Calculated properties

## BaZn2Al6 (P4/mmm)
DFT-r2SCAN results
average net Bader charge per Ba atom: 1.16 e
average net Bader charge per Zn atom: -0.72 e
average net Bader charge per Al atom: 0.05 e

## Ag3MnCl8 (C2/m)
r2SCAN+U+rVV10 results
average net Bader charge per Ag atom: 0.83 e
average net Bader charge per Mn atom: 1.46 e
average net Bader charge per Cl atom: -0.49 e

## C3H4Cl2CuN2S (P2_1/c)
r2SCAN+rVV10 results
average net Bader charge per Cu atom: 1.07 e
average net Bader charge per C atom: 0.27 e
average net Bader charge per N atom: -0.80 e
average net Bader charge per H atom: 0.12 e
average net Bader charge per S atom: 0.50 e
average net Bader charge per Cl atom: -0.63 e

## Rb4U3Se10 (I4/mmm)
r2SCAN+rVV10 results
average net Bader charge per Rb atom: 0.84 e
average net Bader charge per U atom: 1.97 e
average net Bader charge per Se atom: -0.93 e

## Rb4PdSi2O7 (P-1)
DFT-r2SCAN results
average net Bader charge per Rb atom: 0.87 e
average net Bader charge per Pd atom: 0.74 e
average net Bader charge per Si atom: 3.29 e
average net Bader charge per O atom: -1.54 e

## ScCr2B2 (I4/mmm)
DFT-r2SCAN results
average net Bader charge per Sc atom: 1.62 e
average net Bader charge per Cr atom: 0.38 e
average net Bader charge per B atom: -1.19 e

## C17H8F3N5 (P-1)
r2SCAN+rVV10 results
average net Bader charge per C atom: 0.38 e
average net Bader charge per H atom: 0.10 e
average net Bader charge per N atom: -1.05 e
average net Bader charge per F atom: -0.67 e

## CaPd2Ag10 (Fmmm)
DFT-r2SCAN results
average net Bader charge per Ca atom: 1.48 e
average net Bader charge per Pd atom: -0.34 e
average net Bader charge per Ag atom: -0.08 e